Crystal; Symmetry; System; Functional; Remark; Effective mass of electrons [mₑ]; measured
LuNbO4; P-4m2; at 12 GPa; PW91; doubtful; 0.56; -
cubic BaSnO3; Pm-3m; -; PBE+SOC; -; 0.12; BaSnO3 (cubic perovskite, Pm-3m): electron mass 0.19 m_e (film, 1.6e+19 carriers per cm³, at or below this carrier density)
CdZn3O4; I-42m; -; PBE; doubtful: the gap is so narrow that the bands may be inverted; 0.07; -
Hg2ZnTe3; C2; -0.5% uniaxial strain along [100]; PBE; -; 0.23; -
ilmenite CdSnO3; R-3; +2.4% uniaxial strain along [0001], other dimensions held; PBEsol; -; 0.16; -
ZrSn2S6; C2/m; -2.25% biaxial strain in the (001) plane, other dimensions held; r2SCAN+D3(BJ); -; 0.69; -
Sc2Ge2Te5; P-3m1; +1% biaxial strain in the (11-20) plane; LDA; doubtful; 0.45; -
ZrSnHf2Si2O12; C2; -3% uniaxial strain along [010], other dimensions held; LDA; -; 0.84; -
HfC; P6_3mc; -; PBE; -; 0.42; -
Ga2BP3; P3m1; -; SCAN; -; 0.38; -
MgCl2; P4_2/mnm; -1% biaxial strain in the (001) plane; PBE; -; 0.37; -
Ge2SiN4; Cc; +3% biaxial strain in the (100) plane; GLLB-SC; -; 0.27; -
Li7TaO6; R3; +1.5% biaxial strain in the (0001) plane; r2SCAN; doubtful; 2.74; -
InAlB2N4; Pm; +1% biaxial strain in the (010) plane; PBE; -; 0.29; -
Cd2ZnTe3; Imm2; -3% biaxial strain in the (010) plane, other dimensions held; PW91; -; 0.08; -
Ga2TeSe; P3m1; -1.6% uniaxial strain along [11-20]; PBE+D3(BJ); doubtful: the gap is so narrow that the bands may be inverted; 0.08; -